r²SCAN+rVV10 run on ordinary bond between two Si atoms close to where nitrided SiO₂ meets the (001) face of silicon, 1.2 Å into the Si from interface 1, total charge 0, reaction: Si-Si + H2O → Si-OH + H-Si (remark: one path at one site in one model; not checked against measurements) finished: activation energy of the forward reaction = 2.02 eV, E_a,rev = 1.45 eV, energy of reaction (final minus initial state) = 0.58 eV
hybrid DFT (HSE06) run on an O vacancy near the interface of amorphous Al2O3 on bixbyite In2O3(001), 2.4 Å into the bixbyite In2O3 from interface 1, total charge 0, reaction: the O vacancy + H2 → 2 H on its cations (remark: one path at one site in one model; not checked against measurements) finished: activation energy of the forward reaction = 0.43 eV
HISS run on near-interface N dangling bond back-bonded to two Si for Si₃N₄ on polar Al₀.₂₅Ga₀.₇₅N faces, 2.4 Å into the amorphous Si3N4 from interface 2, the N face, (000-1), of Al0.25Ga0.75N against Si3N4, total charge 0, reaction: N• + H2 → N-H + H (remark: one path at one site in one model; the released atom ends up bonded, not free; not checked against measurements) finished: activation energy of the forward reaction = 1.04 eV
DFT (r2SCAN) run on Si₄O₅N₂ on Si(001), Si dangling bond (backed by three Si, a model of the Pb1 centre) near the interface, 1.0 Å into the Si from interface 2, total charge +1, reaction: Si-H + H in a bond of the channel → bare Si + H2 (remark: one path at one site in one model; the H2 is bound to the site; the reactants have a lower arrangement; the same calculation in HSE06 missed its lab check) finished: activation energy of the forward reaction = 0.55 eV, energy of reaction (final minus initial state) = 0.12 eV
DFT (r2SCAN) run on a regular O atom near the interface of amorphous HfO2 on amorphous In2O3, 0.3 Å into the amorphous In2O3 from interface 2, total charge +1, reaction: O-H → H on another O, sought towards the channel's middle (remark: one path at one site in one model; not checked against measurements) finished: activation energy of the forward reaction = 0.36 eV, E_a,rev = 0.60 eV, energy of reaction (final minus initial state) = -0.23 eV
HISS run on regular Si-O bond near the interface of HfO2/SiO2 on Si0.75Ge0.25(001) strained to Si, 0.5 Å into the amorphous SiO2 from interface 1, the upper (001) face of Si0.75Ge0.25 against SiO2, total charge 0, reaction: Si-O + HF → Si-F + H-O (remark: one path at one site in one model; may include a change elsewhere in the stack; not checked against measurements) finished: activation energy of the forward reaction = 1.03 eV, E_a,rev = 1.17 eV, energy of reaction (final minus initial state) = -0.14 eV
RPBE run on an O vacancy near the interface of amorphous SiO2 on amorphous InGaZnO4, 6.4 Å into the amorphous InGaZnO4 from interface 1, total charge 0, reaction: the O vacancy + H2 → 2 H on its cations (remark: one path at one site in one model; may include a change elsewhere in the stack; the reactants have a lower arrangement; not checked against measurements) finished: activation energy of the forward reaction = 0.22 eV, energy of reaction (final minus initial state) = -0.73 eV
HISS run on N dangling bond (backed by three Ga) near the interface of Al₂O₃ on GaN(0001), 1.1 Å into the GaN from interface 2, the N face, (000-1), of GaN against Al2O3, total charge 0, reaction: N• + H2 → N-H + H (remark: one path at one site in one model; the start was held apart, and is no minimum; the released atom ends up bonded, not free; a doubtful saddle; no saddle lies above both ends; not checked against measurements) finished: activation energy of the forward reaction = 0.00 eV
hybrid DFT (HSE06) run on regular O atom near the a-Al₂O₃/a-InGa₃Zn₂O₈ interface, 3.1 Å into the amorphous Al2O3 from interface 2, total charge +1, reaction: O-H → H on another O, sought towards the channel's middle (remark: one path at one site in one model; not checked against measurements) finished: activation energy of the forward reaction = 0.21 eV, E_a,rev = 0.28 eV, energy of reaction (final minus initial state) = -0.07 eV
r²SCAN+rVV10 run on threefold-coordinated Si with a dangling bond and three Si neighbours near the interface of SiO₂ with Si₀.₇₅Ge₀.₂₅(001) pseudomorphically strained to Si, 0.8 Å into the Si0.75Ge0.25 from interface 2, total charge 0, reaction: Si-H + H2O → Si-OH + H2 (remark: one path at one site in one model; not checked against measurements) finished: activation energy of the forward reaction = 1.21 eV, E_a,rev = 1.41 eV, energy of reaction (final minus initial state) = -0.19 eV
HISS run on near-interfacial V_O in an amorphous HfO₂/InGaZn₄O₇ bilayer, both layers amorphous, 2.9 Å into the amorphous InGaZn4O7 from interface 2, total charge +2, reaction: H in the O vacancy + H on a nearby anion → the vacancy + H2 (remark: one path at one site in one model; the reactants have a lower arrangement; not checked against measurements) finished: activation energy of the forward reaction = 0.95 eV, energy of reaction (final minus initial state) = 0.82 eV
hybrid DFT (HSE06) run on regular O atom near the a-HfO₂/a-In₃GaZn₂O₈ interface, 0.7 Å into the amorphous In3GaZn2O8 from interface 2, total charge +1, reaction: O-H → H on another O, sought towards the channel's middle (remark: one path at one site in one model; not checked against measurements) finished: activation energy of the forward reaction = 0.26 eV
hybrid DFT (HSE06) run on regular Si-N bond near the interface of Si3N4 on the polar faces of GaN, 1.1 Å into the amorphous Si3N4 from interface 2, the N face, (000-1), of GaN against Si3N4, total charge 0, reaction: Si-N + H2O → Si-OH + H-N (remark: one path at one site in one model; the bonds that change differ from those named; an end point may not be fully relaxed; may include a change elsewhere in the stack; a higher saddle may be missing; more than one step, with one saddle converged; not checked against measurements) finished: activation energy of the forward reaction = 1.58 eV
DFT (r2SCAN) run on C₃≡Si• centre near the nitrided SiO₂/4H-SiC interfaces on the polar faces, 0.7 Å into the 4H-SiC from interface 1, the Si face, (0001), of 4H-SiC against nitrided SiO2, total charge 0, reaction: Si-H → bare Si + H in a nearby bond (remark: one path at one site in one model; the bonds that change differ from those named; the same calculation in HSE06 missed its lab check) finished: activation energy of the forward reaction = 4.34 eV, E_a,rev = 0.34 eV, energy of reaction (final minus initial state) = 4.00 eV
DFT (r2SCAN) run on Si(110)/SiO₂/HfO₂ system, Si dangling bond (backed by three Si, a centre of the Pb family) near the interface, 0.9 Å into the Si from interface 1, the upper (110) face of Si against SiO2, total charge 0, reaction: Si• + H2 → Si-H + H (remark: one path at one site in one model; the released atom ends up bonded, not free; the same calculation in HSE06 missed its lab check) finished: activation energy of the forward reaction = 1.34 eV, E_a,rev = 0.94 eV, energy of reaction (final minus initial state) = 0.40 eV
HISS run on non-defect Hf-O bond near the interface of a-SiO₂ covered by a-HfO₂, 2.1 Å into the amorphous HfO2 from interface 1, total charge 0, reaction: among the atoms of Hf-O + H2O, a step that breaks Hf-O, Hf-O, Hf-O and O-H and forms Hf-O, Hf-O, Hf-O, Hf-O, Hf-O and O-H (remark: one path at one site in one model; a more direct path may be much lower; not checked against measurements) finished: activation energy of the forward reaction = 2.56 eV, E_a,rev = 1.02 eV
r²SCAN+rVV10 run on N monovacancy near the interface of h-BN-capped monolayer WSe₂, 1.9 Å into the h-BN from interface 1, total charge +1, reaction: the N vacancy + H2 → 2 H on its cations (remark: one path at one site in one model; an end point may not be fully relaxed; may include a change elsewhere in the stack; not checked against measurements) finished: activation energy of the forward reaction = 0.16 eV, E_a,rev = 1.98 eV, energy of reaction (final minus initial state) = -1.83 eV
RPBE run on non-defect Ga-O bond near the interface of a-InGaZnO₄ covered by a-Al₂O₃, 2.3 Å into the amorphous InGaZnO4 from interface 1, total charge 0, reaction: among the atoms of Ga-O + HF, a step that breaks Ga-O and O-H and forms O-H (remark: one path at one site in one model; a more direct path may be much lower; not checked against measurements) finished: activation energy of the forward reaction = 0.47 eV, E_a,rev = 0.48 eV
hybrid DFT (HSE06) run on Ga dangling bond (back-bonds to two As and one O) near Al₂O₃ on In₀.₅Ga₀.₅As(001) with a cation-terminated surface, 0.5 Å into the In0.5Ga0.5As from interface 1, the upper cation-terminated (001) face of In0.5Ga0.5As against Al2O3, total charge 0, reaction: Ga• + H2O → Ga-OH + H (remark: one path at one site in one model; the dangling bond's spin starts on another atom; the released atom ends up bonded, not free; the reactants have a lower arrangement; not checked against measurements) finished: activation energy of the forward reaction = 1.08 eV
LC-ωPBE run on Ge DB backed by three Ge atoms near the Ge(001)/SiO₂ interface, 0.7 Å into the Ge from interface 1, total charge 0, reaction: Ge• + HF → Ge-F + H (remark: one path at one site in one model; the released atom ends up bonded, not free; an end point may not be fully relaxed; not checked against measurements) finished: activation energy of the forward reaction = 1.90 eV, E_a,rev = 1.50 eV, energy of reaction (final minus initial state) = 0.40 eV
HISS run on O dangling bond (backed by one Ge) near the interface of GeO2 on Ge(001), 5.0 Å into the amorphous GeO2 from interface 2, total charge 0, reaction: O-H → bare O + H on a nearby anion (remark: one path at one site in one model; not checked against measurements) finished: activation energy of the forward reaction = 2.17 eV, E_a,rev = 0.22 eV, energy of reaction (final minus initial state) = 1.95 eV
r²SCAN+rVV10 run on a regular Si-O bond near the interface of SiO2 on the polar faces of GaN, 1.3 Å into the amorphous SiO2 from interface 1, the Ga face, (0001), of GaN against SiO2, total charge 0, reaction: Si-O + H2O → Si-OH + H-O (remark: one path at one site in one model; an end point may not be fully relaxed; more than one step, with one saddle converged; not checked against measurements) finished: activation energy of the forward reaction = 2.27 eV
hybrid DFT (HSE06) run on regular O atom near the a-Al₂O₃/a-InGaZn₄O₇ interface, 2.6 Å into the amorphous InGaZn4O7 from interface 2, total charge +1, reaction: O-H → H on another O, sought towards the channel's middle (remark: one path at one site in one model; not checked against measurements) finished: activation energy of the forward reaction = 0.93 eV, E_a,rev = 0.86 eV, energy of reaction (final minus initial state) = 0.06 eV
HISS run on regular O atom near the a-HfO₂/a-InGaZnO₄ interface, 0.7 Å into the amorphous HfO2 from interface 2, total charge +1, reaction: O-H → H on another O, sought towards the channel's middle (remark: one path at one site in one model; the reactants have a lower arrangement; not checked against measurements) finished: activation energy of the forward reaction = 0.15 eV, energy of reaction (final minus initial state) = -0.59 eV
r²SCAN+rVV10 run on non-defect Ga-O bond near the interface of a-In₃GaZn₂O₈ covered by a-Al₂O₃, 0.4 Å into the amorphous Al2O3 from interface 1, total charge 0, reaction: Ga-O + H2 → Ga-H + H-O (remark: one path at one site in one model; not checked against measurements) finished: activation energy of the forward reaction = 1.43 eV, E_a,rev = 0.17 eV, energy of reaction (final minus initial state) = 1.26 eV
HISS run on ordinary bond between two Si atoms near the boundary between SiO₂ and Si₀.₅Ge₀.₅(001) epitaxially strained to Si, 1.6 Å into the Si0.5Ge0.5 from interface 1, total charge 0, reaction: among the atoms of Si-Si + H2O, a step that breaks Si-Si and O-H and forms Si-O, Si-H and Si-O (remark: one path at one site in one model; a more direct path may be much lower; not checked against measurements) finished: activation energy of the forward reaction = 2.78 eV, E_a,rev = 2.44 eV